First-principles data

1. Si–N bond cleavage in SiF3-NHSiH3 (silicon nitride cluster model) via acid hydrolysis with aqueous H3O⁺, 3 additional explicit water molecules, 1 M etchant, associative mechanism: PBE0-D3(BJ)/SMD//B3LYP-D4 (remark: this method missed its lab check; probably too high, as the hydronium must stay beside the bond; ωB97M-V's Si-N barriers are far below those from measured etch rates) Gibbs free energy barrier at 25 °C (largest rise from the reactants or any preceding minimum) 54.7 kJ mol⁻¹, decadic logarithm of the Eyring–Polanyi rate per bond in s⁻¹ at 25 °C with etchant at 1 mol dm⁻³ 3.2
2. Ge-O bond breaking by H2O2(aq), without O-O scission, in GeO2 modeled as a GeF3-OGe(OH)3 cluster, extra explicit waters: 3, etchant: 1 M, mechanism: associative, path: alternative to the lowest found: ωB97M-V/C-PCM//B3LYP-D4 (remark: this method missed its lab check; rough, as a constrained structure stands in for a saddle) Gibbs free energy barrier at 25 °C (largest rise from the reactants or any preceding minimum) 47.0 kJ mol⁻¹
3. the aqueous cleavage of the Si-O bond of Si(OSiH3)2Cl-OSiH3 (a cluster model of SiO2) by HF, 3 further explicit waters, etchant at 1 mol/L, associative path: PBE0-D3(BJ)/SMD//B3LYP-D4 (remark: this method missed its lab check) Gibbs free energy barrier at 25 °C (largest rise from the reactants or any preceding minimum) 59.7 kJ mol⁻¹, decadic logarithm of the Eyring–Polanyi rate per bond in s⁻¹ at 25 °C with etchant at 1 mol dm⁻³ 2.3
4. reaction of HF with Ga(OH)2(H2O)–PH2 (model compound for GaP) that cleaves the Ga–P linkage in aqueous solution, pathway with the entering group first bound to the metal, at 1 M etchant with 6 more explicit waters: r2SCAN-D4/SMD//B3LYP-D4 (remark: this method missed its lab check; the metal has fewer neighbors than in many solids, so may react far more easily than its film; the metal may hold too few waters; ωB97M-V's barriers on metals are below measured ones) Gibbs free energy barrier at 25 °C (largest rise from the reactants or any preceding minimum) 57.9 kJ mol⁻¹, decadic logarithm of the Eyring–Polanyi rate per bond in s⁻¹ at 25 °C with etchant at 1 mol dm⁻³ 2.7
5. aqueous cleavage of the Si-O bond of Si(CH3)-O at a corner of the cage Si4O6, whose other corners bear H (a cluster model of a low-k organosilicate) by water (helped by H3PO4), 3 additional explicit water molecules, 1 M etchant, direct pathway without adduct formation: LC-ωPBE-D3(BJ)/SMD//B3LYP-D4 (remark: this method missed its lab check) Gibbs free energy barrier at 25 °C (largest rise from the reactants or any preceding minimum) 72.3 kJ mol⁻¹, decadic logarithm of the Eyring–Polanyi rate per bond in s⁻¹ at 25 °C with etchant at 1 mol dm⁻³ 0.1
6. the aqueous cleavage of the Si-C bond of Si(OH)3-CH2SiH3 (a cluster model of SiC or SiCO) by acid hydrolysis with H3O⁺, 4 further explicit waters, etchant at 1 mol/L, direct path with no adduct: r2SCAN-D4/SMD//B3LYP-D4 (remark: this method missed its lab check; probably too high, as the hydronium must stay beside the bond) Gibbs free energy barrier at 25 °C (largest rise from the reactants or any preceding minimum) 142.6 kJ mol⁻¹, decadic logarithm of the Eyring–Polanyi rate per bond in s⁻¹ at 25 °C with etchant at 1 mol dm⁻³ -12.2
7. aqueous-phase reaction of the HF2⁻ anion with the cyclic silicon nitride cluster Si(OH)2NH(SiH2NH)3 that breaks the Si–N bond of Si(OH)2-NH, extra explicit waters: 3, etchant: 1 M, mechanism: associative, path: alternative to the lowest found: ωB97M-V/SMD//B3LYP-D4 (remark: this method missed its lab check; ωB97M-V's Si-N barriers are far below those from measured etch rates) Gibbs free energy barrier at 25 °C (largest rise from the reactants or any preceding minimum) 60.5 kJ mol⁻¹
8. reaction of HF with Ge(OH)2F–OGe(OH)3 (model compound for GeO2) that cleaves the Ge–O linkage in aqueous solution, 3 additional explicit water molecules, 1 M etchant, associative mechanism: LC-ωPBE-D3(BJ)/SMD//B3LYP-D4 (remark: this method missed its lab check) Gibbs free energy barrier at 25 °C (largest rise from the reactants or any preceding minimum) 24.7 kJ mol⁻¹, decadic logarithm of the Eyring–Polanyi rate per bond in s⁻¹ at 25 °C with etchant at 1 mol dm⁻³ 8.5